* K2TiTeO6 [Amm2]: SevenNet-0 (machine-learned potential) average volume per atom 13 Å³ per atom